DFT results

According to HISS, a water interstitial (H2O or 2 OH) in a-InGaZnO₄ (low density, 5.24 g cm⁻³) (at a site beside a void where it rests at charge 0 as two hydroxyls, with O bonded to Zn at 2.04 Å, In at 2.15 Å, In at 2.61 Å, and O bonded to Zn at 1.90 Å, Zn at 2.00 Å) (remark: a learned potential made the glass; not checked against measurements, and a related check on crystals missed; one site in one model) has an energy difference ΔE (two hydroxyls minus intact molecule) of -0.62 eV.